Calculated properties

Calculations on the (031) surface of Ti<sub>2</sub>Rh<sub>5</sub>Ga intermetallic (Pbam) with DFT-r2SCAN yield an E<sub>surf</sub> of 2.4 J/m².
Calculations on the (111) surface of Ti13O22 (Cmce) with DFT-r2SCAN yield an E<sub>surf</sub> of 1.0 J/m².
With DFT-r2SCAN, we obtain for the (001) surface of Hf3Ge (P42/n) an E<sub>surf</sub> of 2.0 J/m².
With DFT-r2SCAN, we obtain for the (11-20) Al<sub>4</sub>C<sub>2</sub>SeS surface (P3m1) an E<sub>surf</sub> of 1.1 J/m².
Calculations on the (20-1) surface of Ta18AlGe11 (C2) with DFT-r2SCAN yield an E<sub>surf</sub> of 1.8 J/m².
With DFT-r2SCAN, we obtain for the (112) surface of YMn2GeC (Cmcm) an E<sub>surf</sub> of 1.4 J/m².
Calculations on the (100) surface of LiAlS2 (Pna21) with r²SCAN+rVV10 yield an E<sub>surf</sub> of 0.8 J/m².
With DFT-r2SCAN, we obtain for the (11-21) surface of scandium iron antimonide (Sc<sub>6</sub>FeSb<sub>2</sub>) (P-62m) an E<sub>surf</sub> of 1.2 J/m².
Calculations on the (101) Ga<sub>2</sub>Cu<sub>2</sub>SeS<sub>3</sub> surface (C2) with r²SCAN+rVV10 yield an E<sub>surf</sub> of 0.7 J/m².
Calculations on the (10-12) surface of Mo15S19 (P63/m) with DFT-r2SCAN yield an E<sub>surf</sub> of 0.4 J/m².
With r²SCAN+D4, we obtain for the (20-1) As<sub>2</sub>TeSe<sub>6</sub> surface (C2/m) an E<sub>surf</sub> of 0.2 J/m².
Calculations on the (0001) surface of bismuth tin sulfide (Bi<sub>2</sub>Sn<sub>2</sub>S<sub>5</sub>) (P-3m1) with r²SCAN+rVV10 yield an E<sub>surf</sub> of 0.1 J/m².
With DFT-r2SCAN, we obtain for the (100) Ge<sub>11</sub>SiN<sub>16</sub> surface (Pm) (remark: may be polar) an E<sub>surf</sub> of 2.0 J/m².
Calculations on the (201) surface of dysprosium rhodium antimonide (DyRhSb) (Pnma) with DFT-r2SCAN yield an E<sub>surf</sub> of 1.2 J/m².
With r²SCAN+rVV10, we obtain for the (411) surface of RhAu8 (I4/mmm) an E<sub>surf</sub> of 1.4 J/m².
With DFT-r2SCAN, we obtain for the (110) surface of AgAuTe (C2/m) an E<sub>surf</sub> of 0.3 J/m².